DFT results

- PdPtFe (P1): DFT (PBE) near-Fermi-level density of states (DOS, window half-width ≈ 0.4 eV) 0.795 states/eV per atom, spin polarisation of the electronic states near the Fermi level -46.68 %, maximum site-projected spin moment 3.164 Bohr magnetons